YAlO2S [P4mm] was studied in r²SCAN, where its root-mean-square displacement of sulfur along the c axis at 298 K equals 0.065 angstrom and its S RMS displacement ⊥ c at 298 K equals 0.079 angstrom.
InAsO4·H2O [P-1] was studied in r²SCAN, where its √⟨u_a²⟩ of In at 298 K equals 0.080 angstrom, its RMS atomic displacement (In, b axis, 298 K) equals 0.082 angstrom, its root-mean-square displacement of indium along the c axis at 298 K equals 0.079 angstrom, its √⟨u_a²⟩ of H at 298 K equals 0.145 angstrom, its RMS atomic displacement (H, b axis, 298 K) equals 0.146 angstrom and its root-mean-square displacement of hydrogen along the c axis at 298 K equals 0.220 angstrom.
Within r2SCAN+rVV10, Mg4Se3S [Pmn21] is found to have a √⟨u_a²⟩ of Mg at 298 K of 0.119 angstrom, an RMS atomic displacement (Mg, b axis, 298 K) of 0.120 angstrom, a root-mean-square displacement of magnesium along the c axis at 298 K of 0.127 angstrom, a √⟨u_a²⟩ of Se at 298 K of 0.112 angstrom, an RMS atomic displacement (Se, b axis, 298 K) of 0.113 angstrom and a root-mean-square displacement of selenium along the c axis at 298 K of 0.117 angstrom.
La(CN2)F [P21/m] was studied in r²SCAN, where its √⟨u_a²⟩ of N at 298 K equals 0.088 angstrom, its RMS atomic displacement (N, b axis, 298 K) equals 0.113 angstrom, its root-mean-square displacement of nitrogen along the c axis at 298 K equals 0.103 angstrom, its √⟨u_a²⟩ of F at 298 K equals 0.110 angstrom, its RMS atomic displacement (F, b axis, 298 K) equals 0.092 angstrom and its root-mean-square displacement of fluorine along the c axis at 298 K equals 0.097 angstrom.
wolframite-type GaNbO4 was studied in r²SCAN, where its √⟨u_a²⟩ of Ga at 298 K equals 0.065 angstrom, its RMS atomic displacement (Ga, b axis, 298 K) equals 0.068 angstrom, its root-mean-square displacement of gallium along the c axis at 298 K equals 0.061 angstrom, its √⟨u_a²⟩ of Nb at 298 K equals 0.061 angstrom, its RMS atomic displacement (Nb, b axis, 298 K) equals 0.060 angstrom and its root-mean-square displacement of niobium along the c axis at 298 K equals 0.056 angstrom.
AgIn2AsS2 [I-4m2, tetragonal] was studied in r2SCAN+rVV10, where its root-mean-square displacement of sulfur along the c axis at 298 K equals 0.122 angstrom and its S RMS displacement ⊥ c at 298 K equals 0.133 angstrom.
Within r²SCAN, BaCr4S7 [P2_1/c, monoclinic] is found to have a √⟨u_a²⟩ of S at 298 K of 0.101 angstrom, an RMS atomic displacement (S, b axis, 298 K) of 0.085 angstrom and a root-mean-square displacement of sulfur along the c axis at 298 K of 0.083 angstrom.
Within r²SCAN, Zr2FePdBi2 [I-42d, tetragonal] is found to have a root-mean-square displacement of zirconium along the c axis at 298 K of 0.072 angstrom, a Zr RMS displacement ⊥ c at 298 K of 0.073 angstrom, a root-mean-square displacement of iron along the c axis at 298 K of 0.071 angstrom, a Fe RMS displacement ⊥ c at 298 K of 0.073 angstrom, a root-mean-square displacement of palladium along the c axis at 298 K of 0.073 angstrom and a Pd RMS displacement ⊥ c at 298 K of 0.072 angstrom.
Within r²SCAN, La3CuSnS7 [P63] is found to have a root-mean-square displacement of sulfur along the c axis at 298 K of 0.105 angstrom and a S RMS displacement ⊥ c at 298 K of 0.094 angstrom.
SrAl2SiO3N2 [P2_12_12_1, orthorhombic] was studied in r²SCAN, where its √⟨u_a²⟩ of N at 298 K equals 0.066 angstrom, its RMS atomic displacement (N, b axis, 298 K) equals 0.067 angstrom and its root-mean-square displacement of nitrogen along the c axis at 298 K equals 0.095 angstrom.
Within r2SCAN+rVV10, CdMoTeO6 [P-42_1m, tetragonal] is found to have a root-mean-square displacement of cadmium along the c axis at 298 K of 0.112 angstrom, a Cd RMS displacement ⊥ c at 298 K of 0.088 angstrom, a root-mean-square displacement of molybdenum along the c axis at 298 K of 0.093 angstrom, a Mo RMS displacement ⊥ c at 298 K of 0.088 angstrom, a root-mean-square displacement of tellurium along the c axis at 298 K of 0.085 angstrom and a Te RMS displacement ⊥ c at 298 K of 0.084 angstrom.
Within r2SCAN+rVV10, Ba3TlBr [P2_1/m, monoclinic] is found to have a √⟨u_a²⟩ of Ba at 298 K of 0.159 angstrom, an RMS atomic displacement (Ba, b axis, 298 K) of 0.148 angstrom, a root-mean-square displacement of barium along the c axis at 298 K of 0.156 angstrom, a √⟨u_a²⟩ of Tl at 298 K of 0.153 angstrom, an RMS atomic displacement (Tl, b axis, 298 K) of 0.144 angstrom and a root-mean-square displacement of thallium along the c axis at 298 K of 0.170 angstrom.
Within r2SCAN+rVV10, Ba2GeSe4 [P2_1/m, monoclinic] is found to have a √⟨u_a²⟩ of Ba at 298 K of 0.130 angstrom, an RMS atomic displacement (Ba, b axis, 298 K) of 0.140 angstrom, a root-mean-square displacement of barium along the c axis at 298 K of 0.109 angstrom, a √⟨u_a²⟩ of Ge at 298 K of 0.109 angstrom, an RMS atomic displacement (Ge, b axis, 298 K) of 0.108 angstrom and a root-mean-square displacement of germanium along the c axis at 298 K of 0.109 angstrom.
ordered BeSe0.5S0.5 [I-42d, tetragonal] was studied in r²SCAN, where its root-mean-square displacement of beryllium along the c axis at 298 K equals 0.088 angstrom, its Be RMS displacement ⊥ c at 298 K equals 0.087 angstrom, its root-mean-square displacement of selenium along the c axis at 298 K equals 0.072 angstrom, its Se RMS displacement ⊥ c at 298 K equals 0.071 angstrom, its root-mean-square displacement of sulfur along the c axis at 298 K equals 0.073 angstrom and its S RMS displacement ⊥ c at 298 K equals 0.072 angstrom.
AgMg2AlSe4 [I-42m, tetragonal] was studied in r2SCAN+rVV10, where its root-mean-square displacement of selenium along the c axis at 298 K equals 0.121 angstrom and its Se RMS displacement ⊥ c at 298 K equals 0.116 angstrom.
FeGe(BO3)2 [P-1, triclinic] was studied in r2SCAN+U, where its √⟨u_a²⟩ of B at 298 K equals 0.060 angstrom, its RMS atomic displacement (B, b axis, 298 K) equals 0.061 angstrom, its root-mean-square displacement of boron along the c axis at 298 K equals 0.070 angstrom, its √⟨u_a²⟩ of O at 298 K equals 0.063 angstrom, its RMS atomic displacement (O, b axis, 298 K) equals 0.064 angstrom and its root-mean-square displacement of oxygen along the c axis at 298 K equals 0.076 angstrom.
Within r²SCAN, Sr3(BO3)As [P6_3/mmc, hexagonal] is found to have a root-mean-square displacement of oxygen along the c axis at 298 K of 0.115 angstrom and an O RMS displacement ⊥ c at 298 K of 0.080 angstrom.
Within r²SCAN, MgMnHfSe4 [Imma, orthorhombic] is found to have a √⟨u_a²⟩ of Mg at 298 K of 0.125 angstrom, an RMS atomic displacement (Mg, b axis, 298 K) of 0.109 angstrom, a root-mean-square displacement of magnesium along the c axis at 298 K of 0.114 angstrom, a √⟨u_a²⟩ of Mn at 298 K of 0.124 angstrom, an RMS atomic displacement (Mn, b axis, 298 K) of 0.127 angstrom and a root-mean-square displacement of manganese along the c axis at 298 K of 0.154 angstrom.
Within r²SCAN, NaSr4Sb3O12 [P2_1/c, monoclinic] is found to have a √⟨u_a²⟩ of Na at 298 K of 0.082 angstrom, an RMS atomic displacement (Na, b axis, 298 K) of 0.080 angstrom, a root-mean-square displacement of sodium along the c axis at 298 K of 0.082 angstrom, a √⟨u_a²⟩ of Sr at 298 K of 0.091 angstrom, an RMS atomic displacement (Sr, b axis, 298 K) of 0.087 angstrom and a root-mean-square displacement of strontium along the c axis at 298 K of 0.088 angstrom.
CsBiSiS4 [P2_1/c, monoclinic] was studied in r2SCAN+rVV10, where its √⟨u_a²⟩ of Si at 298 K equals 0.115 angstrom, its RMS atomic displacement (Si, b axis, 298 K) equals 0.111 angstrom, its root-mean-square displacement of silicon along the c axis at 298 K equals 0.105 angstrom, its √⟨u_a²⟩ of S at 298 K equals 0.128 angstrom, its RMS atomic displacement (S, b axis, 298 K) equals 0.128 angstrom and its root-mean-square displacement of sulfur along the c axis at 298 K equals 0.125 angstrom.
Sc3S2 [R-3m] was studied in r²SCAN, where its root-mean-square displacement of scandium along the c axis at 298 K equals 0.083 angstrom, its Sc RMS displacement ⊥ c at 298 K equals 0.087 angstrom, its root-mean-square displacement of sulfur along the c axis at 298 K equals 0.080 angstrom and its S RMS displacement ⊥ c at 298 K equals 0.076 angstrom.
Rb3CeAc2S6 [C2/m, monoclinic] was studied in r2SCAN+rVV10, where its √⟨u_a²⟩ of Rb at 298 K equals 0.140 angstrom, its RMS atomic displacement (Rb, b axis, 298 K) equals 0.139 angstrom, its root-mean-square displacement of rubidium along the c axis at 298 K equals 0.120 angstrom, its √⟨u_a²⟩ of Ce at 298 K equals 0.086 angstrom, its RMS atomic displacement (Ce, b axis, 298 K) equals 0.086 angstrom and its root-mean-square displacement of cerium along the c axis at 298 K equals 0.103 angstrom.
Within r2SCAN+rVV10, La4N2Se3 [C2/c, monoclinic] is found to have a √⟨u_a²⟩ of Se at 298 K of 0.091 angstrom, an RMS atomic displacement (Se, b axis, 298 K) of 0.090 angstrom and a root-mean-square displacement of selenium along the c axis at 298 K of 0.109 angstrom.
Within r²SCAN, Tl2Au4S3 [Pmmn, orthorhombic] is found to have a √⟨u_a²⟩ of Tl at 298 K of 0.182 angstrom, an RMS atomic displacement (Tl, b axis, 298 K) of 0.196 angstrom, a root-mean-square displacement of thallium along the c axis at 298 K of 0.226 angstrom, a √⟨u_a²⟩ of Au at 298 K of 0.145 angstrom, an RMS atomic displacement (Au, b axis, 298 K) of 0.141 angstrom and a root-mean-square displacement of gold along the c axis at 298 K of 0.136 angstrom.
Within r2SCAN+U, CoCrWO6 [P42nm] is found to have a root-mean-square displacement of oxygen along the c axis at 298 K of 0.061 angstrom and an O RMS displacement ⊥ c at 298 K of 0.069 angstrom.
BaNiGe [Pnma] was studied in r²SCAN, where its √⟨u_a²⟩ of Ba at 298 K equals 0.116 angstrom, its RMS atomic displacement (Ba, b axis, 298 K) equals 0.128 angstrom, its root-mean-square displacement of barium along the c axis at 298 K equals 0.113 angstrom, its √⟨u_a²⟩ of Ni at 298 K equals 0.112 angstrom, its RMS atomic displacement (Ni, b axis, 298 K) equals 0.083 angstrom and its root-mean-square displacement of nickel along the c axis at 298 K equals 0.108 angstrom.
K2Mg(CO3)2 [R-3m] was studied in r²SCAN, where its root-mean-square displacement of oxygen along the c axis at 298 K equals 0.143 angstrom and its O RMS displacement ⊥ c at 298 K equals 0.096 angstrom.
reidite (ZrSiO4) was studied in r²SCAN, where its root-mean-square displacement of zirconium along the c axis at 298 K equals 0.051 angstrom, its Zr RMS displacement ⊥ c at 298 K equals 0.053 angstrom, its root-mean-square displacement of silicon along the c axis at 298 K equals 0.058 angstrom, its Si RMS displacement ⊥ c at 298 K equals 0.050 angstrom, its root-mean-square displacement of oxygen along the c axis at 298 K equals 0.067 angstrom and its O RMS displacement ⊥ c at 298 K equals 0.064 angstrom.
Within r²SCAN, Li6Gd(BO3)3 [P2_1/c, monoclinic] is found to have a √⟨u_a²⟩ of Li at 298 K of 0.113 angstrom, an RMS atomic displacement (Li, b axis, 298 K) of 0.119 angstrom, a root-mean-square displacement of lithium along the c axis at 298 K of 0.129 angstrom, a √⟨u_a²⟩ of Gd at 298 K of 0.070 angstrom, an RMS atomic displacement (Gd, b axis, 298 K) of 0.070 angstrom and a root-mean-square displacement of gadolinium along the c axis at 298 K of 0.070 angstrom.
Within r2SCAN+U, ScGaCr2O6 [R3] is found to have a root-mean-square displacement of scandium along the c axis at 298 K of 0.064 angstrom, a Sc RMS displacement ⊥ c at 298 K of 0.060 angstrom, a root-mean-square displacement of gallium along the c axis at 298 K of 0.062 angstrom, a Ga RMS displacement ⊥ c at 298 K of 0.057 angstrom, a root-mean-square displacement of chromium along the c axis at 298 K of 0.055 angstrom and a Cr RMS displacement ⊥ c at 298 K of 0.052 angstrom.
Within r²SCAN, Gd4Zr3O12 [P1] is found to have a √⟨u_a²⟩ of O at 298 K of 0.076 angstrom, an RMS atomic displacement (O, b axis, 298 K) of 0.080 angstrom and a root-mean-square displacement of oxygen along the c axis at 298 K of 0.083 angstrom.
Co2(SeO3)F2 [Pnma, orthorhombic] was studied in r2SCAN+U, where its √⟨u_a²⟩ of Co at 298 K equals 0.077 angstrom, its RMS atomic displacement (Co, b axis, 298 K) equals 0.079 angstrom, its root-mean-square displacement of cobalt along the c axis at 298 K equals 0.080 angstrom, its √⟨u_a²⟩ of Se at 298 K equals 0.078 angstrom, its RMS atomic displacement (Se, b axis, 298 K) equals 0.069 angstrom and its root-mean-square displacement of selenium along the c axis at 298 K equals 0.078 angstrom.